Relaxed structures from a DFT study of the ligand transfer F* + AlCl(CH3)2 → CH3* + AlFCl(CH3), which hands CH3 to a top Al atom (originally bonded to 2 O and 2 F; already with 1 CH3 in place of as many F) on fluorinated α-Al2O3(0001), with 10.2 F per nm²

They can include metastable forms and reference structures, such as a clean host or a free molecule. Learned potentials proposed many of the starting structures, and made any amorphous part.

A slab (Al56C2F26H6O70), relaxed in r2SCAN+rVV10 with the first 42 atoms held:
160
Lattice="12.5758 0 0 -6.2879 10.891 0 0 0 30" pbc="T T F"
F 8.126 1.446 6.001
F 3.639 3.002 6.001
F -0.848 4.56 6
F 7.23 6.113 6.001
F 2.74 7.672 6
F -1.755 9.225 6
F 6.331 10.783 6
Al 0.031 0.167 7.603
Al 8.114 1.724 7.604
Al 3.624 3.28 7.603
Al -0.867 4.836 7.604
Al 7.217 6.391 7.604
Al 2.726 7.947 7.604
Al -1.766 9.503 7.603
F 8.436 0.029 8.319
F 3.944 1.584 8.319
F -0.547 3.14 8.318
F 7.538 4.697 8.318
F 3.046 6.253 8.318
F -1.445 7.808 8.318
F 6.639 9.364 8.318
O 11.106 0.622 8.385
O 1.325 1.072 8.357
O 6.614 2.178 8.385
O 9.409 2.628 8.357
O 2.123 3.734 8.385
O 4.918 4.184 8.357
O -2.368 5.29 8.385
O 0.427 5.74 8.357
O 5.716 6.846 8.385
O -4.065 7.295 8.357
O 1.225 8.402 8.385
O 4.02 8.852 8.357
O -3.267 9.957 8.384
O -0.472 10.407 8.357
Al 5.508 1.033 9.221
Al 1.017 2.589 9.221
Al 9.102 4.145 9.221
Al 4.61 5.701 9.221
Al 0.118 7.257 9.221
Al -4.372 8.813 9.221
Al 3.712 10.369 9.221
Al 2.663 0.47 9.542
Al 10.746 2.025 9.543
Al 6.256 3.581 9.543
Al 1.764 5.138 9.542
Al -2.727 6.693 9.543
Al 5.357 8.249 9.543
Al 0.866 9.805 9.543
O 4.288 0.111 10.466
O 6.814 0.526 10.486
O 9.61 0.9 10.469
O -0.203 1.665 10.469
O 2.321 2.082 10.488
O 5.119 2.456 10.466
O 7.882 3.222 10.468
O 10.406 3.637 10.488
O 0.627 4.011 10.466
O 3.39 4.778 10.467
O 5.915 5.194 10.488
O 8.711 5.567 10.467
O -1.101 6.333 10.467
O 1.424 6.749 10.487
O 4.22 7.124 10.468
O 6.984 7.889 10.469
O -3.068 8.305 10.487
O -0.271 8.678 10.465
O 2.493 9.446 10.468
O 5.017 9.861 10.489
O -4.763 10.235 10.467
Al 0.015 0.01 11.294
Al 8.098 1.565 11.297
Al 3.608 3.122 11.294
Al -0.884 4.678 11.294
Al 7.202 6.233 11.296
Al 2.708 7.79 11.297
Al -1.781 9.346 11.295
Al 5.376 1.031 11.822
Al 0.885 2.586 11.82
Al 8.966 4.141 11.821
Al 4.477 5.699 11.819
Al -0.014 7.254 11.822
Al -4.503 8.809 11.82
Al 3.576 10.365 11.822
O 11.152 0.514 12.631
O 3.863 1.699 12.645
O 6.663 2.072 12.625
O 2.169 3.627 12.63
O 4.694 4.046 12.647
O -2.323 5.181 12.628
O 0.203 5.595 12.645
O 5.763 6.739 12.63
O -1.526 7.921 12.645
O 1.274 8.295 12.625
O -3.221 9.85 12.628
O -0.696 10.266 12.641
O 8.355 0.137 12.655
O 1.102 0.929 12.653
O 9.186 2.485 12.652
O -0.626 3.251 12.653
O 7.456 4.805 12.656
O 2.968 6.363 12.651
O 8.289 7.152 12.652
O 3.797 8.709 12.652
O 6.561 9.474 12.653
Al 2.738 0.571 13.578
Al 10.811 2.128 13.576
Al 6.313 3.676 13.586
Al 1.828 5.24 13.578
Al -2.652 6.797 13.578
Al 5.421 8.35 13.577
Al 0.921 9.903 13.588
Al 12.46 0.007 13.888
Al 7.957 1.557 13.892
Al 3.481 3.117 13.888
Al -1.015 4.68 13.888
Al 7.07 6.229 13.889
Al 2.567 7.783 13.891
Al -1.906 9.346 13.89
O 6.853 0.421 14.733
O 2.369 1.978 14.734
O 10.455 3.533 14.735
O 5.961 5.092 14.738
O 1.463 6.641 14.729
O -3.019 8.202 14.733
O 5.065 9.757 14.736
F 9.531 1.013 14.813
O -0.426 1.52 14.765
F 5.046 2.582 14.785
O 7.66 3.075 14.764
F 0.547 4.123 14.81
O 3.166 4.632 14.763
F 8.63 5.68 14.815
O -1.32 6.193 14.757
F 4.141 7.236 14.812
O 6.761 7.744 14.764
F -0.343 8.803 14.785
O 2.27 9.298 14.766
F -4.845 10.347 14.815
O -2.219 10.861 14.756
Al 0.868 2.432 15.505
Al 8.952 3.986 15.506
Al 4.457 5.542 15.507
Al -4.521 8.655 15.506
Al 3.562 10.209 15.506
Al 5.36 0.858 15.584
Al -0.028 7.081 15.583
F 0.865 2.691 17.117
F 8.93 4.227 17.12
F 4.437 5.78 17.121
F -4.513 8.903 17.119
F 3.53 10.449 17.12
C 5.334 1.16 17.474
C -0.051 7.377 17.474
H 4.373 1.563 17.805
H 6.11 1.868 17.78
H -1.017 7.763 17.813
H 0.718 8.089 17.784
H 5.504 0.241 18.041
H 0.132 6.451 18.026
